formula  system  functional  remark  result
dried amorphous SiO2, with strained, exposed Si and 1.4 free OH per nm²  C atom (in C5HF6O2; bonded to H and 2 C) of reacted hexafluoroacetylacetone (enol) (split into C5HF6O2 (on Si) and H (on O)), coverage 0.69 per nm²  PBEsol ΔSCF on r2SCAN+rVV10 geometries  its lab check passed, but had no case like this; one small patch, and a learned potential made the glass; the surface is metastable, as it has a lower form; other products may be lower  C 1s core ionization energy (relative to the vacuum level of the surface with no adsorbate, calibrated using one experimental peak) 291.20 eV
bare Ru(0001)  C atom (in C6H18N3Sn; bonded to 3 H and N; one of 6 alike) of reacted Sn(NMe2)4 (split into C6H18N3Sn (on Ru) and C2H6N (on Ru)), coverage 0.99 per nm²  r2SCAN ΔSCF on r2SCAN+rVV10 geometries  its lab check passed, but had no case like this; other products may be lower  C 1s core-level binding energy (CLBE, Fermi-level reference, aligned to one measured peak) 285.33 eV
monoclinic HfO2(-111) hydroxylated to 2.3 bridged and 2.3 terminal OH groups/nm²  C atom (in C3H7Cl2Si; bonded to 2 H, C and Si) of the adsorbed product of the step O-H* + Si(nPr)Cl3 → O-Si(nPr)Cl2* + HCl, coverage 0.76 per nm²  PBEsol ΔSCF on r2SCAN+rVV10 geometries  its lab check passed, but had no case like this; the product may have lower forms  C 1s core ionization energy (relative to the vacuum level of the surface with no adsorbate, calibrated using one experimental peak) 288.59 eV
Al2O3 (amorphous, 7.2 surface OH per nm²)  C atom (bonded to 2 H and 2 C) of intact adsorbed EtCOOH, coverage 0.90 per nm²  HSE06 ΔSCF on r2SCAN+rVV10 geometries  one small patch, and a learned potential made the glass; the surface is metastable, as it has a lower form  C 1s core ionization energy (relative to the vacuum level of the surface with no adsorbate, calibrated using one experimental peak) 291.25 eV
bare Mo(110)  C atom (bonded to H, 2 C and Ru, and to Mo of the surface; C-C 1.42 to 1.51 Å, C-Ru 2.23 Å, C-surface Mo 2.19 Å) of intact adsorbed (benzene)(1,3-cyclohexadiene)ruthenium, coverage 0.89 per nm²  PBEsol ΔSCF on r2SCAN+rVV10 geometries  its lab check passed, but had no case like this; partly dissociated, with a bond stretched by over 18%  C 1s core-level binding energy (CLBE, Fermi-level reference, aligned to one measured peak) 284.95 eV